First-principles data

NbO₅W (I4mm), pressure: 6 GPa by DFT (PBEsol) => density of states within about 0.2 eV of the Fermi level 0.258 states/eV per atom
L12 Co₃Nb (Pm3̄m), pressure: 7.5 GPa by DFT (PBEsol) => density of states within about 0.2 eV of the Fermi level 0.890 states/eV per atom, mean Fermi velocity 2.827 10⁵ m/s, shear modulus (Hill average) 162.1 GPa, Young's modulus (Hill average) 412.1 GPa, elastic constant C11 456.1 GPa, elastic constant C12 221.6 GPa
AsAu₄Sb (P4mm), lattice parameters set to Cu₄SbAs values by PBE+D3(BJ) => density of states within about 0.2 eV of the Fermi level 0.313 states/eV per atom
Co₂CuO₃ (P3m1), pressure: 16 GPa by DFT (PBEsol) => density of states within about 0.2 eV of the Fermi level 0.833 states/eV per atom, largest spin moment on one atom 1.952 μB
Al₂CuNi (P4/mmm) by revPBE => density of states within about 0.2 eV of the Fermi level 0.235 states/eV per atom
CHf₂N₃Ti₂ (R3m), +2% (0001) biaxial strain by DFT (PBE) => density of states within about 0.2 eV of the Fermi level 0.387 states/eV per atom, energy relative to the unstrained cell 13.56 meV/atom, mean in-plane stress, positive in tension 9.898 GPa
AlAsTi (Fdd2), +1.2% (001) biaxial strain by optB88-vdW => density of states within about 0.2 eV of the Fermi level 0.363 states/eV per atom, energy relative to the unstrained cell 4.053 meV/atom, mean in-plane stress, positive in tension 3.433 GPa
LaRu₃Si₂ (P6/mmm) by DFT (PBE) => density of states within about 0.2 eV of the Fermi level 0.902 states/eV per atom